Calculated properties

CuMoN2 (space group P63/mmc) / r2SCAN / ΔH_f: -0.13 eV/atom
Fe12Pd4N3 (space group Im-3m) / r2SCAN / site magnetic moment (max.): 2.81 Bohr magnetons / saturation magnetic polarisation J_s: 1.84 T / absolute value of the spin polarization at E_F: 95 % / energy by which FM order is favored over the best competing order: 105 meV per magnetic atom
Mn2CrSbS6 (space group Cm) / r²SCAN+rVV10 (remark: the magnetic order is undecided) / net magnetization: 0.00 μ_B/atom
Cu3PdO4 (space group Pmmm) / r²SCAN+U / calculated band-gap energy: 0.95 eV
Cr2Nb5O4 (space group I4/mmm) / r2SCAN / ΔH_f: -1.57 eV/atom
Mo7ReSi16 (201) surface (space group P4/mmm) / PBEsol / WF: 5.05 eV
Mn2FeB4 (space group Pmmm) / r2SCAN / crystal density: 6.19 g cm⁻³ / decomposition energy ΔE_d (compound minus competing phases): 27 meV atom⁻¹ / cohesion energy: 5.47 eV/atom / density of states at the Fermi level: 0.34 per eV per atom
Ni2WO6 (space group C2/c) / r²SCAN+U (remark: the magnetic order is undecided) / net magnetization: 0.00 μ_B/atom
Rh2SiSe5 (space group P2/m) / r²SCAN+rVV10 / net magnetization: 0.00 μ_B/atom
HfCuAg2 (space group P4/nmm) / r2SCAN / ΔH_f: -0.02 eV/atom
BaMoAgP3 (space group P2) / r2SCAN / crystal density: 5.65 g cm⁻³ / decomposition energy ΔE_d (compound minus competing phases): 167 meV atom⁻¹ / cohesion energy: 4.02 eV/atom / density of states at the Fermi level: 0.31 per eV per atom
Cu2V6O15 (space group C2/m) / r2SCAN / mean atomic volume: 11.5 Å^3/atom
In3CrO6 (space group R-3) / r²SCAN+DMFT at 600 K, paramagnetic / maximum DMFT instantaneous local moment √⟨m_z²⟩: 3.06 Bohr magnetons / maximum persistent local moment μ_loc (one Cartesian component, paramagnetic DMFT): 2.93 Bohr magnetons / paramagnetic bandgap E_g calculated with DMFT: 2.1 eV
MgAl2SiO6 (space group P21/c) / r2SCAN / ΔH_f: -3.14 eV/atom
V13O16 (space group C2) / r2SCAN / ΔH_f: -2.44 eV/atom
W3Ni (space group P4/nmm) / r2SCAN / net magnetization: 0.00 μ_B/atom
Na2RuSbO6 (space group R-3) / r2SCAN / G-modulus: 40 GPa / Young's modulus E: 105 GPa
B11O3S9 (space group P3) / HSE06 / calculated band-gap energy: 3.54 eV
NaCr2OF5 (space group Pmc21) / r²SCAN+U / G-modulus: 48 GPa / Young's modulus E: 119 GPa
gamma-boron / r2SCAN / net magnetization: 0.00 μ_B/atom
ThFe2GeC (space group Cmcm) / r2SCAN / site magnetic moment (max.): 2.37 Bohr magnetons / saturation magnetic polarisation J_s: 0.00 T / absolute value of the spin polarization at E_F: 0.00 % / energy by which FM order is favored over the best competing order: -178 meV per magnetic atom
iron mononitride (113) surface (space group P42/mmc) / r2SCAN / surface energy σ: 1.42 J/m^2
RuTeS (space group Pbca) / r²SCAN+rVV10 / mean atomic volume: 18.7 Å^3/atom
Cu4WO5 (space group P42nm) / r2SCAN / net magnetization: 0.00 μ_B/atom
CrTh2N4 (space group I4/mmm), double counting: following, bands: pbesol, kelvin: 600 / PBEsol+DMFT at 600 K / proportion of states on the magnetic ions at the poorer edge of the DMFT band gap, defined as 0 if the gap is absent or set by a broad band: 0.00 %
Fr2InCmCl6 (space group Fm-3m), compare: mixture / PBEsol / PBEsol equilibrium volume: 36.05 Å^3/atom / PBEsol formation enthalpy ΔH_f at 0 K: -1.858 eV/atom / PBEsol max. site moment: 6.53 Bohr magnetons
wakefieldite (yttrium orthovanadate) / r²SCAN+rVV10 / G-modulus: 53 GPa / Young's modulus E: 142 GPa [measured: Young's modulus = 133 GPa]
Fe2MoO6 (space group Cc) / r²SCAN+U / compression modulus: 167 GPa
La8MgCo6 (space group R-3) / r2SCAN / site magnetic moment (max.): 1.39 Bohr magnetons / saturation magnetic polarisation J_s: 0.03 T / absolute value of the spin polarization at E_F: 1 % / energy by which FM order is favored over the best competing order: -55 meV per magnetic atom
Co2FeRuS5 (space group C2/m) / r²SCAN+rVV10 / crystal density: 4.85 g cm⁻³ / decomposition energy ΔE_d (compound minus competing phases): 290 meV atom⁻¹ / cohesion energy: 4.41 eV/atom / density of states at the Fermi level: 0.38 per eV per atom
V2MoO6 (space group Cm) / r²SCAN+U / noncollinear stabilization energy with the crystal structure held fixed: 0.0 meV per magnetic atom / energy lowering from the most stable collinear to a non-collinear spin structure: 0.0 meV per magnetic atom / energy gain of noncoplanar order over the lowest coplanar or collinear state: 0.0 meV per magnetic atom
Nb3Mn3BeSi2 (space group P-62m), double counting: fixed, bands: pbesol, kelvin: 600 / PBEsol+DMFT at 600 K with a fixed double counting / proportion of states on the magnetic ions at the poorer edge of the DMFT band gap, defined as 0 if the gap is absent or set by a broad band: 0.00 %